{"compound": "IrO3F", "space_group": "P21/c", "method": "r2SCAN+rVV10", "maximum local magnetic moment [Bohr magnetons]": 0.50, "volume magnetization μ0M [T]": 0.00, "magnitude of the spin polarisation P at the Fermi energy [%]": 0.00, "energetic preference for ferromagnetism over the lowest-lying alternative ordering [meV per magnetic atom]": -21}
{"compound": "(110)-oriented GaMn2Li surface", "space_group": "Fm-3m", "method": "r2SCAN meta-GGA", "surface energy σ [J/m^2]": 1.28}
{"compound": "L21 SnMnRh2", "method": "r2SCAN meta-GGA", "G-modulus [GPa]": 69, "Young's modulus [GPa]": 185}
{"compound": "Sn2B2O7", "space_group": "C2/m", "method": "r2SCAN meta-GGA", "G-modulus [GPa]": 116, "Young's modulus [GPa]": 296}
{"compound": "FeNa2N2", "space_group": "Ibam", "method": "DFT (PBEsol)", "cell volume per atom [A^3/atom]": 12.5}
{"compound": "MoAl2GaTe6", "space_group": "P1", "method": "r2SCAN+rVV10", "D_calc [g/cm³]": 5.40, "energy relative to the most stable decomposition products [meV atom⁻¹]": 41, "cohesive energy per atom [eV per atom]": 3.55}
{"compound": "MoNbScO7", "space_group": "Cm", "method": "r2SCAN meta-GGA", "D_calc [g/cm³]": 4.21, "cohesive energy per atom [eV per atom]": 6.39}
{"compound": "Ag2RhCO2F6", "space_group": "P-1", "method": "r2SCANh", "theoretical minimum vertical gap between the valence and conduction bands [eV]": 1.42, "D_calc [g/cm³]": 4.03}
{"compound": "Be3Te8SeO16F12", "space_group": "Pm", "method": "vdW-DF-cx", "D_calc [g/cm³]": 4.66, "energy relative to the most stable decomposition products [meV atom⁻¹]": 25}
{"compound": "ZnFe8Nb3", "space_group": "P3m1", "method": "r2SCAN meta-GGA", "G-modulus [GPa]": 90, "Young's modulus [GPa]": 230}
{"compound": "In2SiO3", "space_group": "I-42m", "method": "r2SCAN meta-GGA", "cell volume per atom [A^3/atom]": 16.5}
{"compound": "(10-10)-oriented Os6ReMo surface", "space_group": "P-6m2", "method": "r2SCAN meta-GGA", "surface energy σ [J/m^2]": 3.33}
{"compound": "Ga7FeMn2N10", "space_group": "P-4m2", "system": "double counting: fixed, bands: r2scan, kelvin: 600", "method": "r2SCAN+DMFT at 600 K with a fixed double counting, paramagnetic", "energy gap from paramagnetic DMFT [eV]": 0.0, "maximum single-axis long-lived local moment of the paramagnetic phase from DMFT [Bohr magnetons]": 1.15, "maximum root-mean-square z component of the instantaneous local moment in DMFT [Bohr magnetons]": 2.17}
{"compound": "GeRu2O5", "space_group": "Pmn21", "method": "r2SCAN meta-GGA", "ΔEf [eV per atom]": -1.29}
{"compound": "Mg3WP4", "space_group": "Pmn21", "method": "r2SCAN+rVV10", "magnetic moment [μ_B/atom]": 0.00}
{"compound": "Tl2Ti2O7", "space_group": "Fd-3m", "method": "HSE06 with spin-orbit coupling", "offset of the lowest direct bandgap above the fundamental bandgap (HSE06 hybrid functional with spin–orbit interaction) [eV]": 0.30, "SOC-induced band gap narrowing (HSE06) [eV]": -0.01}
{"compound": "CoY2Se2F4", "space_group": "P2/m", "method": "r2SCAN+rVV10", "theoretical energy band gap [eV]": 1.30}
{"compound": "FePdSb6", "space_group": "Pn-3", "method": "r2SCAN+rVV10", "magnetic moment [μ_B/atom]": 0.00}
{"compound": "Fe2Ca3Si4O14", "space_group": "C2/c", "method": "r2SCAN+U", "theoretical energy band gap [eV]": 2.27}
{"compound": "Sn2Co2Ge", "space_group": "Fmmm", "method": "r2SCAN meta-GGA", "cell volume per atom [A^3/atom]": 16.1}
{"compound": "SrV3NSe4", "space_group": "Pmmn", "method": "HSE06 hybrid DFT", "maximum local magnetic moment [Bohr magnetons]": 1.60, "volume magnetization μ0M [T]": 0.00, "energetic preference for ferromagnetism over the lowest-lying alternative ordering [meV per magnetic atom]": -21}
{"compound": "CuCa2LiSeS2", "space_group": "R3m", "method": "r2SCAN meta-GGA", "ΔEf [eV per atom]": -1.73}
{"compound": "Ga3NbB2", "space_group": "P-1", "system": "no spin", "method": "r2SCAN meta-GGA", "D_calc [g/cm³]": 6.25, "cohesive energy per atom [eV per atom]": 4.90, "DOS(EF) [per eV per atom]": 0.231}
{"compound": "(11-24)-oriented Mo3VLi2N6 surface", "space_group": "P63/mcm", "method": "r2SCAN meta-GGA", "electron work function [eV]": 3.88}
{"compound": "BiSc3O6", "space_group": "P21", "method": "r2SCAN+rVV10", "D_calc [g/cm³]": 5.66, "energy relative to the most stable decomposition products [meV atom⁻¹]": 55, "cohesive energy per atom [eV per atom]": 6.45}
{"compound": "(021)-oriented Re2Mo2H3 surface", "space_group": "Pbam", "method": "r2SCAN meta-GGA", "surface energy σ [J/m^2]": 2.53}
{"compound": "(10-11)-oriented palmierite-type V2Sr3O8 surface", "system": "another cut", "method": "r2SCAN meta-GGA", "surface energy σ [J/m^2]": 1.15}
{"compound": "CaTi3O6", "space_group": "Ia-3", "method": "r2SCAN meta-GGA", "remark": "the magnetic order is undecided", "magnetic moment [μ_B/atom]": 0.00}
{"compound": "Mo2NiLiN4", "space_group": "Pbcm", "method": "DFT (PBEsol)", "bulk modulus B [GPa]": 233}
{"compound": "CoF3", "space_group": "C2/c", "method": "r2SCAN+U", "G-modulus [GPa]": 34, "Young's modulus [GPa]": 78}
{"compound": "ordered Sn0.25Si0.75", "space_group": "R-3m", "method": "r2SCAN meta-GGA", "cell volume per atom [A^3/atom]": 23.5}
{"compound": "ZnNiAsBr", "space_group": "P-3m1", "method": "r2SCAN+rVV10", "D_calc [g/cm³]": 5.64, "energy relative to the most stable decomposition products [meV atom⁻¹]": 172, "cohesive energy per atom [eV per atom]": 3.17, "DOS(EF) [per eV per atom]": 0.24}